DFT results

Formula & Method & Remark & Single-path hop rate of a step-attached adatom along the step foot at 25 °C [s⁻¹] & Single-path hop rate of a step-attached adatom along the step foot at 100 °C [s⁻¹] & Single-path hop rate of a step-attached adatom along the step foot at 250 °C [s⁻¹] & Single-path hop rate of a step-attached adatom along the step foot at 400 °C [s⁻¹] \\
\hline
a single Sn adatom at an A step (with a square microfacet) of Pt(111) & transition-state theory on RPBE with PBEsol's prefactor & the same calculation in r2SCAN+rVV10 missed its lab check on barriers & 290000 & 7.4e+06 & 3e+08 & 2.3e+09 \\